CHOH(ads) on CO-precovered Ir(111) with a CO areal density of 3.9 × 10^14 cm⁻², 1.03 nm² cell by r2SCAN+rVV10//rev-vdW-DF2 (remark: the same calculation in rev-vdW-DF2 missed its lab check on clean surfaces) -> reaction energy to form it from the gases CH₄, H₂O and H₂ 1.19 eV, change in adsorption energy relative to the clean surface (positive = weaker binding) 0.23 eV
HCO on acac-precovered Mo(321) (1.8 acac/nm²), 1.67 nm² cell, acac: acetylacetonate by rev-vdW-DF2 (remark: this method missed its lab check on clean surfaces; the layer has a lower arrangement that the search missed) -> reaction energy to form it from the gases CH₄, H₂O and H₂ 0.17 eV
interstitial carbon near the Si₄O₅N₂/Si(001) heterointerface, 0.7 Å into the Si from interface 2, bonded to 1 H + 3 Si at charge +2, bonded to 3 Si at charge -2, Fermi level at the VBM of Si, against graphite by DFT-HSE06 (remark: one site in one model; the defect moves or rebonds away from this site; not checked against measurements) -> formation energy for a defect charge of +2 1.72 eV, formation energy for a defect charge of +1 1.88 eV
CNH₂* on Al/Cu-terminated η2-CuAl(001), Miller indices in the b < c < a setting by optB88-vdW//rev-vdW-DF2 (remark: the same calculation in rev-vdW-DF2 missed its lab check) -> reaction energy to form it from the gases CH₄, NH₃ and H₂ 1.90 eV
SiH₃* on Si-terminated Mo₃Si(110) precovered by N(CH₃)₂* at 3.7 nm⁻², 1.35 nm² cell by optB88-vdW//rev-vdW-DF2 (remark: the same calculation in rev-vdW-DF2 missed its lab check on clean surfaces; the layer rearranges into a higher form than its reference, and a lower one may exist; the search may have missed a lower arrangement of the layer) -> formation energy (reference species: SiH₄(g), H₂(g)) -0.54 eV, change in adsorption energy relative to the clean surface (positive = weaker binding) 0.44 eV
adsorbed Al(CH₃)₂ on Al₃Sc(111) (mixed Al/Sc termination, N(CH₃)₂ precoverage 4.3 nm⁻²), 1.16 nm² cell by optB88-vdW//rev-vdW-DF2 (remark: the same calculation in rev-vdW-DF2 missed its lab check on clean surfaces) -> energy of formation from Al(s), CH₄(g) and H₂(g) 0.18 eV, change in adsorption energy relative to the clean surface (positive = weaker binding) 0.04 eV
cyclo[CH₂CHCHCHCHCH]* on Pt(111) by RPBE//rev-vdW-DF2 (remark: the same calculation in rev-vdW-DF2 missed its lab check) -> formation energy (reference species: CH₄(g), H₂(g)) 6.68 eV
H_i in a-In-Sn-Zn-O (In:Sn:Zn = 4:1:1), mean over sites, Fermi level at the conduction band minimum, against ½H2 by HSE06 (relaxed in HSE06) (remark: a learned potential made the glass; not checked against measurements; some of its traps are shallow in r2SCAN, and may ionise in a larger cell) -> energy of formation for charge state -1 0.92 eV
F interstitial in amorphous Ga-Zn-O (Ga:Zn = 2:1), at a site where it rests at charge -1 as a fluoride ion, with F bonded to Ga at 1.92 Å, Zn at 2.09 Å, Fermi level at the conduction band minimum, against ½F2 by HISS (remark: a learned potential made the glass; not checked against measurements; one site in one model) -> energy of formation for charge state -1 -4.29 eV
near-interface Ga vacancy in a pseudomorphic In₀.₅Ga₀.₅As/InP(001) heterostructure, 5.2 Å into the In0.5Ga0.5As from interface 1, at a site bonded to 4 As, Fermi level at the VBM of In0.5Ga0.5As, against α-Ga by DFT-r2SCAN (remark: one site in one model; a broken-symmetry spin state; not checked against measurements) -> formation energy for a defect charge of -1 3.63 eV
O adatom added to Al/Rh-terminated RhAl(110) precovered with O at 8.9 nm⁻², 1.01 nm² cell by optB88-vdW//rev-vdW-DF2 (remark: the same calculation in rev-vdW-DF2 missed its lab check on clean surfaces; the surface itself rearranges; the layer rearranges into a higher form than its reference, and a lower one may exist; may include a further rebuilding of the surface) -> formation energy (reference species: H₂O(g), H₂(g)) -0.63 eV, change in adsorption energy relative to the clean surface (positive = weaker binding) 0.10 eV
Ge on Hf's site near the interface of amorphous HfO2 on amorphous SiO2, 0.1 Å into the amorphous HfO2 from interface 2, at a site bonded to 7 O, Fermi level at the VBM of amorphous HfO2, against Ge and hcp Hf by HISS (remark: one site in one model; not converged with the cell's size; a hybrid's energy for a metal is a doubtful reference; not checked against measurements) -> formation energy for a defect charge of +1 6.46 eV